Simulation summary

According to r2SCAN-D4//PBE0-D3(BJ), the gas-phase reaction Zn(N(CH3)2)(C2H5) → ZnH(N(CH3)2) + C2H4 (remark: the same calculation in ωB97M-V missed its lab check on main-group barriers) has an activation enthalpy of an individual reaction step at 298 K of 184.6 kJ/mol.
At the ωB97M-V//ωB97X-D3(BJ) level, the gas-phase dissociation SnCl3(OtBu)⁺ → SnCl3⁺ + OtBu (remark: not checked against measurements; the ion is at best metastable) shows a fragmentation energy at 0 K of 2.37 eV.
At the r2SCAN+rVV10 level, a vertical heterostructure of bottom WSe2 (AbA), middle MoSe2 (BcB) and top WSe2 (AbA) monolayers (sites lettered from the bottom, anions in capitals, strained to a common lattice) (remark: not checked against measurements) shows an a-axis lattice constant of 3.303 Å, an isotropic in-plane strain imposed on the WSe2 layer of -0.01 %, an isotropic in-plane strain imposed on the MoSe2 layer of 0.02 %, a per-interface interlayer cohesive energy of 21.70 meV Å⁻², an electrostatic potential offset between vacuum plateaus (top minus bottom) of 0.0 mV and a 2D sheet polarization normal to the plane (positive toward the top) of 0.000 pC/m.
According to LDA, CaHfO3 crystallized in a perovskite lattice ((001) film at -2% biaxial strain, space group P21/m, pseudocubic axes a ≤ b) (remark: the same calculation in r2SCAN+rVV10 missed its lab check; r2SCAN+rVV10 missed a lab check of how strain shifts anatase's soft mode) has a soft-mode wavenumber along a of 200 cm-1, a soft-mode frequency ωs in the b direction of 79 cm-1, a frequency of the soft mode polarized along c of 111 cm-1, a fraction of the a-axis ionic permittivity due to the soft mode of 0.17, a b-axis soft-mode contribution normalized to the b-axis ionic dielectric constant of 0.13 and a fraction of the c-axis ionic permittivity due to the soft mode of 0.17.
At the r2SCAN level, the Si_Hf–C_O complex in monoclinic HfO2 [P2_1/c] (charge +4, at a 3-fold site of O, C1 symmetry, local vibrational mode: the 2nd highest of 3, mainly a stretch of O-C) (remark: its lab check passed, but had no case like this) shows a change in harmonic wavenumber when the defect's carbon-12 atom is replaced by carbon-13 of -35.2 cm-1 and a ¹⁶O → ¹⁸O isotope shift of the harmonic frequency for an O atom 1.30 Å from the defect C atom of -22.6 cm-1.
According to HSE06, a Ga dangling bond (backed by three N) with Si in place of the Ga near the interface of SiO2 on the polar faces of GaN (0.6 Å into the GaN from interface 1, the Ga face, (0001), of GaN against SiO2) (remark: one site in one model) has a total spin magnetic moment (q = +2) of 0.00 μ_B, a nearest-neighbor distance of the Si atom, to N, charge state +2 of 1.691 Å and an IAO charge on the silicon atom (q = +2) of 1.49 e.
According to HSE06 (partly with r2SCAN force constants) + T-matrix and Boltzmann transport, interstitial W in zinc-blende GaAs [F-43m] (neutral, 1e20 defects/cm³) (remark: the same calculation in r2SCAN missed its lab check; from a small supercell, whose images affect the defect strongly) has an average phonon-defect relaxation rate 1/τ at 0.5 THz, force-constant change only of 0.042 ns⁻¹, an average phonon-defect relaxation rate 1/τ at 1 THz, force-constant change only of 0.95 ns⁻¹, an average phonon-defect relaxation rate 1/τ at 1.5 THz, force-constant change only of 18 ns⁻¹, an average phonon-defect relaxation rate 1/τ at 2 THz, force-constant change only of 140 ns⁻¹, an average phonon-defect relaxation rate 1/τ at 3 THz, force-constant change only of 100 ns⁻¹ and an average phonon-defect relaxation rate 1/τ at 4 THz, force-constant change only of 76 ns⁻¹.
According to optB88-vdW//rev-vdW-DF2, the dissociation step *COOH → *CO + *OH on the (111) facet of Rh (remark: not checked against measurements) has a reaction energy for separately adsorbed reactants and products of -0.51 eV.
According to r2SCAN + T-matrix and Boltzmann transport, the point defect Au_Ge in diamond-cubic Ge [Fd-3m] (charge -1, no free-carrier scattering) (remark: this method missed its lab check on dopants that give free carriers; rough, as its electronic state depends on the k-points; sensitive to a small gap between the defect's levels) has a κ_lat(300 K) at a defect concentration of 1×10¹⁷ cm⁻³ of 59.9 W m-1 K-1, a lattice component of the thermal conductivity at room temperature with 1 × 10¹⁸ defects per cm³ of 56.6 W m-1 K-1, a kL (300 K, defect conc. 1e19 cm⁻³) of 43.3 W m-1 K-1 and a phonon thermal conductivity at room temperature and a defect density of 1 × 10²⁰ cm⁻³ of 21.2 W m-1 K-1.
At the optB88-vdW//rev-vdW-DF2 level, the Si3H8 adsorbate on the Si/Ti-terminated Ti5Si3(0001) facet (remark: the same calculation in rev-vdW-DF2 missed its lab check; the program warned about an electronic state) shows an adsorption energy ΔE_ads (exothermic negative) of -2.53 eV and a reaction energy of formation from gaseous SiH4 and gaseous H2 of -2.33 eV.
At the LAK + Landauer transport level, the (20-23)[1-210] STGB in hcp Zr (remark: the same calculation in r2SCAN missed its lab check) shows a Sharvin-corrected specific resistance of 2.41 fΩ m², an electron reflection coefficient R (mean) of 55.1 % and a Landauer conductance per unit area of 0.2284 ×10¹⁵ S/m².
At the r2SCAN+rVV10 level, the reaction C=C + H2O → C(OH)-CH of one molecule with one C=C bond in a-C:H network whose H atomic fraction is 36% (represented by C96H54) (at one 1.34 Å bond picked for a low transition state, with the attacked C bonded to 3 C, and the double bond's other C to 1 H and 2 C at angles of 116° and 128° to the bond, in the product) (remark: the glass is a bond-switching model) shows a distance from the attacked C to the double bond's other C of 1.55 Å, a C···O separation of the attacked centre and the guest molecule's O of 1.46 Å, a distance d(O–H) between the molecule's O and the H being transferred of 2.22 Å and a distance from the double bond's other C to the transferred H of 1.10 Å.